GaN(0001), with H on three in four of the top Ga atoms, surface Ga atom (bonded to 3 N; 0.5 Å below the surface's top heavy atom; one of 3 alike) | r2SCAN ΔSCF on r2SCAN+rVV10 geometries (remark: its lab check passed, but had no case like this; the slab has an unscreened polarization field) | Ga 2p3/2 XPS shift due to final-state effects, measured from the substrate's own peak: 0.05 eV